Calculated properties

With rev-vdW-DF2, we obtain for the reaction Ni(NO)* → Ni* + NO* on Si-terminated NiSi2(111) (remark: this method missed its lab check) an activation barrier from the adsorbed reactant of 0.53 eV. Calculations on the elementary step CH3C(O)CHC(CH2)O* + * → CH2C(O)CHC(CH2)O* + H* on Rh(211) with optB88-vdW//rev-vdW-DF2 (remark: the same calculation in rev-vdW-DF2 missed its lab check) yield an activation barrier from the adsorbed reactant of 0.59 eV. Calculations on the formation of cyclo[C(CHCH3)CHCHCHCH]* and H* from adsorbed C5H4Et on Ru(10-11) with r2SCAN+rVV10//rev-vdW-DF2 (remark: the same calculation in rev-vdW-DF2 missed its lab check; the top lies below the separated reactants or products) yield an activation barrier from the adsorbed reactant of -0.03 eV. With RPBE//rev-vdW-DF2, we obtain for the surface reaction AlCl4* → AlCl3* + Cl* on the Al-terminated γ-TiAl(110) surface an activation barrier from the adsorbed reactant of 0.01 eV. With r2SCAN+rVV10//rev-vdW-DF2, we obtain for the reaction ZrCl2* → ZrCl* + Cl* on Si-terminated ZrSi2(021) (axes c < a < b) (remark: the same calculation in rev-vdW-DF2 missed its lab check; the barrier may be too low, as DFT didn't follow the whole path) an activation barrier from the adsorbed reactant of 0.89 eV. With r2SCAN+rVV10//rev-vdW-DF2, we obtain for scission of surface-bound IrCl(CO)3 into surface-bound IrCl(CO)2 and CO on Ir(111) (remark: the same calculation in rev-vdW-DF2 missed its lab check; it probably has a faster way to split) an activation barrier from the adsorbed reactant of 0.02 eV and an energy of the transition state relative to the gas-phase reactant of -3.93 eV. Calculations on SiI2N(CH3)2(ads) → SiIN(CH3)2(ads) + I(ads) on Si-terminated Mo3Si(110) with optB88-vdW//rev-vdW-DF2 (remark: the same calculation in rev-vdW-DF2 missed its lab check; the saddle has no imaginary mode on a rigid slab) yield an activation barrier from the adsorbed reactant of 0.14 eV. With RPBE//rev-vdW-DF2, we obtain for the elementary step CH3N* + * → CH3* + N* on W(110) an activation barrier from the adsorbed reactant of 1.63 eV. With r2SCAN+rVV10//rev-vdW-DF2, we obtain for the reaction AlH2* → AlH* + H* on Al/Co-terminated CoAl(110) (remark: the same calculation in rev-vdW-DF2 missed its lab check; the slab's lower magnetic state isn't used) an activation barrier from the adsorbed reactant of 0.04 eV. With rev-vdW-DF2, we obtain for cleavage of fluorine from surface-bound WOF, with WO and F both staying adsorbed, on tetragonal WSi2(112) terminated by silicon (remark: this method missed its lab check) an activation barrier from the adsorbed reactant of 0.89 eV. Calculations on the reaction Sc(Cp)* → Sc(cyclo[CCHCHCHCH])* + H* on Al/Sc-terminated Al3Sc(111) with rev-vdW-DF2 (remark: this method missed its lab check) yield an activation barrier from the adsorbed reactant of 1.15 eV. Calculations on the surface reaction cyclo[C(CH2)CHCHCHCH](ads) → cyclo[C(CH2)CCHCHCH](ads) + H(ads) on Pt(111) with r2SCAN+rVV10//rev-vdW-DF2 (remark: the same calculation in rev-vdW-DF2 missed its lab check) yield an activation barrier from the adsorbed reactant of 1.42 eV and an energy of the transition state relative to the gas-phase reactant of -2.54 eV. Calculations on Ta(NH2)F5* → Ta(NH)F5* + H* on the N-terminated ε-TaN(10-11) surface with RPBE//rev-vdW-DF2 (remark: a bond is so stretched that an adsorbate may be little more than its pieces; the barrier may be far too high, as the path may not begin at the reactant's lowest pose; further bonds break past the saddle) yield an activation barrier from the adsorbed reactant of 1.40 eV. Calculations on the reaction CNH* → NH* + C* on Si-terminated NbSi2(10-12) with optB88-vdW//rev-vdW-DF2 (remark: the same calculation in rev-vdW-DF2 missed its lab check) yield an activation barrier from the adsorbed reactant of 1.27 eV. Calculations on MoOCl4* → MoOCl3* + Cl* on the Mo/Si-terminated (110) surface of tetragonal MoSi2 with RPBE//rev-vdW-DF2 (remark: it probably has a faster way to split) yield an activation barrier from the adsorbed reactant of 0.29 eV and an energy of the transition state relative to the gas-phase reactant of -2.75 eV. Calculations on the elementary step CH3CH(CH3)NCHCNC(CH2)CH2* + * → CH3CH(CH2)NCHCNC(CH2)CH2* + H* on Ni(111) with RPBE//rev-vdW-DF2 yield an activation barrier from the adsorbed reactant of 1.08 eV. Calculations on H atom transfer from adsorbed CH3CH to the Al-terminated θ-CuAl2(001) surface, leaving CH3C* with RPBE//rev-vdW-DF2 (remark: the surface itself rearranges) yield an activation barrier from the adsorbed reactant of 1.35 eV. Calculations on scission of surface-bound CH3C(CH2)O into surface-bound CH3CO and CH2 on Mo(110) with rev-vdW-DF2 (remark: this method missed its lab check) yield an activation barrier from the adsorbed reactant of 0.69 eV. With RPBE//rev-vdW-DF2, we obtain for the dissociation of adsorbed CH3NCH2 into adsorbed CH3NCH and H on Mo/N-terminated β-Mo2N(001) an activation barrier from the adsorbed reactant of 0.38 eV and an energy of the transition state relative to the gas-phase reactant of -0.90 eV. Calculations on NO* → N* + O* on Al/Rh-terminated RhAl(110) with rev-vdW-DF2 (remark: this method missed its lab check) yield an activation barrier from the adsorbed reactant of 0.46 eV. Calculations on the surface step CH3CH(CH3)CH3(ads) → CH3C(CH3)CH3(ads) + H(ads) on CsCl-structured RuSi(110) with mixed Ru/Si termination with rev-vdW-DF2 (remark: this method missed its lab check) yield an activation barrier from the adsorbed reactant of 1.29 eV and an energy of the transition state relative to the gas-phase reactant of 0.80 eV. Calculations on the reaction CH2NH2* → CHNH2* + H* on Si-terminated HfSi(210) (axes b < c < a) with rev-vdW-DF2 (remark: this method missed its lab check) yield an activation barrier from the adsorbed reactant of 0.78 eV. Calculations on the elementary step cyclo-CH(SiI3)CHCHCHCH* → (Cp)* + SiI3* on the Si termination of MnP-type RhSi(011) (lattice parameters b < a < c) with rev-vdW-DF2 (remark: this method missed its lab check; a reactant or product has no intact minimum) yield an activation barrier from the adsorbed reactant of 1.03 eV and an energy of the transition state relative to the gas-phase reactant of -0.87 eV. With rev-vdW-DF2, we obtain for the reaction SiH3OC(CH3)(CHC(CH3)(O))* → SiH2OC(CH3)(CHC(CH3)(O))* + H* on Sc/Si-terminated ScSi(010) (axes c < a < b) (remark: this method missed its lab check; the program warned about an electronic state; a lower, chelated state may have been missed; it probably has a faster way to split) an activation barrier from the adsorbed reactant of 0.46 eV.